Calculated properties

crystal; symmetry; system; method; remark; computed band gap E_g [eV]
GaNb₄Sb₂(101) surface; I4/mcm; slab thickness = 11.2 Å; HSE06; -; 0.00
Ga₂S₂Te; R3̄m; freestanding sheet, 1 monolayer; LDA (VWN); -; 0.00
TaSi₂C₃(110) surface; Cmc2₁; slab thickness = 4.9 Å; PBEsol; -; 0.00
NiTa2F12; P-1; sheet, 2 layers; LDA+U; -; 4.11
Ag₈Ge(100) surface; I4/mmm; slab thickness = 4.3 Å; r2SCAN+SOC; -; 0.00
SnBa₄GeO₈; Pm; -; GAM; -; 2.94
Sn₂Au₃Pd₂(010) surface; C2/m; slab thickness = 7.0 Å; HSE12s; -; 0.00
SnLiS₂(112̄0) surface; R3̄m; slab thickness = 9.4 Å; r2SCAN; -; 0.00
Y2PdGe; P21/m; (001) surface, 14.5 Å film; PBEsol; -; 0.00
Ba3ZnN2O; P4/mmm; (110) surface, 5.7 Å film; HSE06; -; 1.33
Au₃Y(001) surface; Pmmn; slab thickness = 5.1 Å; HSE06; -; 0.00
MoSn4S10; C2/m; -; HISS; doubtful; 0.84